Calculated properties

Crystal & Theory & Mean Bader basin volume (Cu) [Å³] & Mean Bader basin volume (Fe) [Å³] & Mean Bader basin volume (Ge) [Å³] & Mean Bader basin volume (Se) [Å³] \\
\hline
stannite-type Cu$_{2}$FeGeSe$_{4}$ & r2SCAN & 15.0 & 14.6 & 16.8 & 28.0 \\